Computed values

When a surface F atom (bonded to Si, and to Hf of the adsorbate; level with the adsorbate-free surface's top heavy atom; one of 2 alike) beside reacted HfCl4 (split into Cl3FHf (with F from the slab, on F) and Cl (on Si)) on F-terminated Si(100)-(2×1) (one F per dimer atom) (adsorbate coverage of 0.85 per nm²) is calculated with PBEsol ΔSCF on r2SCAN+rVV10 geometries (remark: its lab check passed, but had no case like this; other products may be lower), the F 1s XPS peak position on a binding-energy scale zeroed at the adsorbate-free surface's vacuum level and calibrated with one measured line is 691.98 eV.
We ran hybrid DFT (HSE06) on interstitial H in amorphous In-Ga-Zn oxide (In:Ga:Zn = 1:2:1) (remark: a learned potential made the glass; the activation energy is too high, to judge by measurements) and found that its σ(Em) for long-range migration from the deepest site, over samples, q = +1 is 0.16 eV.
When the aqueous cleavage of the Sn-O bond of Sn(CH3)(OH)2-OSn(OH)2CH3 (a cluster model of a tin-oxo resist) by two HF (1 M pre-complexed etchant, +3 explicit H2O, new metal-ligand bond forms first) is calculated with ωB97M-V/SMD//B3LYP-D4 (remark: this method missed its lab check; the metal has fewer neighbors than in many solids, so may react far more easily than its film; the metal may hold too few waters; ωB97M-V's barriers on metals are below measured ones; forms with a further bridge, which can be much lower, were left out), the Δ‡G at 25 °C (greatest increase from the reactants or any preceding local minimum) is 35.3 kJ/mol and the log10 of the per-bond transition state theory rate in s⁻¹ at 25 °C with 1 M preformed etchant complex is 6.6.
When ruthenium substituting for silicon in zinc-blende Ge₀.₅Si₀.₅ (F-43m, cubic) (ordered cell, neutral defect) is calculated with r2SCAN + T-matrix and Boltzmann transport (remark: this method missed its lab check; the real, disordered material conducts heat much less well), the defect density threshold for 10% suppression of κph at T = 300 K is 3.7e+18 per cm³ and the defect density threshold for 50% suppression of κph at T = 300 K is 6.5e+19 per cm³.
We ran a mean-field microkinetic model on rev-vdW-DF2 (worse than guessing on published processes) on thermal ALD of CuAl2 on Al-terminated θ-CuAl2(001) from [Cu(iPr-amd)]2, then Al(CH3)3 (doses: 10 Pa for 2 s then 100 Pa for 10 s, with 5 s purges, iPr-amd: N,N'-diisopropylacetamidinate) (remark: this model missed its lab check; the precursor already loosens a ligand as it lands; the model has no sink for the precursor's carbon, so any that stays limits growth; saturation is unsure, as dense layers rebuild the surface; no growth of CuAl2, with solid AlN favoured; that may be false, as this functional puts deposition too far uphill) and found that its net Al growth per cycle at 100 °C is 0.00 atoms/nm² and its net Cu growth per cycle at 100 °C is 0.00 atoms/nm².
When an interstitial nitrogen atom in cubic boron arsenide is calculated with DD-RSH-CAM, the nearest-neighbor N-B distance (charge state +1) is 1.37 Å, the nearest-neighbor N-B distance (charge state 0) is 1.39 Å and the nearest-neighbor N-B distance (charge state -1) is 1.38 Å.
When an O vacancy with added H near the interface of amorphous Al2O3 on amorphous InGaZnO4 (6.6 Å into the amorphous InGaZnO4 from interface 2) is calculated with DFT (r2SCAN) (remark: one site in one model; a lower structure may be missing; the passivant doesn't stay bonded at the defect; includes a wider rearrangement of the stack; not checked against measurements), the detachment energy of hydrogen as a free atom, with the charge state staying at +2 is 1.92 eV, the H binding energy with EF at the valence band edge of a-InGaZnO₄ (free-atom reference, positive = bound) is 4.59 eV, the detachment energy of hydrogen as a free atom when the Fermi level lies at midgap of amorphous InGaZnO₄ is 3.83 eV and the E_bind of H (isolated-atom reference, positive = stable against loss of the atom), EF at the amorphous InGaZnO₄ CBM is 3.08 eV.
We ran DFT (r2SCAN) on N on O's site in amorphous InGaZnO4 of low density (5.24 g/cm³) (remark: a learned potential made the glass; not checked against measurements, and a related check on crystals missed; a single hole may be bound too weakly) and found that its standard deviation over sites of the effective correlation energy U is 0.46 eV.
When Al5 Mo1 (P6₃22, hexagonal) (r2SCAN-relaxed structure) is calculated with hybrid DFT (HSE06), the ⟨vF⟩ is 8.46 ×10⁵ m/s.
When the reaction NMe3 → C3H8N* + H* (by C-H scission; NMe3 = trimethylamine) on bare Mo(110) (1.12 nm² cell) is calculated with optB88-vdW//r2SCAN+rVV10 (remark: not checked against measurements), the ΔE_rxn (separated reactants → adsorbed products) is -1.83 eV.
We ran LDA on PBEsol geometries on structurally amorphous PtAl (structure obtained by quenching the liquid) (remark: a learned potential made the glass) and found that its g(EF) is 0.30 states/(eV atom) and its energy above the P213 crystal is 0.222 eV/atom.
When titanium substituting for aluminum in zinc-blende aluminum arsenide (F-43m, cubic) is calculated with DD-RSH-CAM (remark: less sure for a partly filled d or f shell; this method missed its lab check), the transition level ε(1+/0) measured from the VBM is 0.49 eV, the donor ionization energy (1+/0) is 1.75 eV, the acceptor ionization energy (0/1-) is 1.70 eV and the transition level ε(0/1-) measured down from the CBM is 0.53 eV.